First-principles data

Calculations on ordered Hf₂Se₀.₅S₀.₅ in P6̄m2 with r2SCAN yield a density of states at the Fermi level with spin-orbit coupling of 0.41 per eV per atom. With r2SCAN, we obtain for Tl3NpV2S6 in C2/m a density of states at the Fermi level with spin-orbit coupling of 0.36 per eV per atom. Calculations on CrPd2Pt9 in P4/mmm with r2SCAN yield a density of states at the Fermi level with spin-orbit coupling of 1.46 per eV per atom. With r2SCAN, we obtain for TiTa₂Be₉ in R3̄m a density of states at the Fermi level with spin-orbit coupling of 0.32 per eV per atom and an E_coh with spin-orbit coupling of 4.73 eV/atom. With r2SCAN, we obtain for HfNbMo₂ in P4/mmm a density of states at the Fermi level with spin-orbit coupling of 1.11 per eV per atom. Calculations on La₂Pt₃Ga₄Sn in P4̄m2 with r2SCAN yield a density of states at the Fermi level with spin-orbit coupling of 0.50 per eV per atom. Calculations on Li4CrU3S8 in C2/m with r2SCAN yield a density of states at the Fermi level with spin-orbit coupling of 0.20 per eV per atom. With r2SCAN+rVV10, we obtain for CsInPuSe₃ in P2₁/m a density of states at the Fermi level with spin-orbit coupling of 0.38 per eV per atom.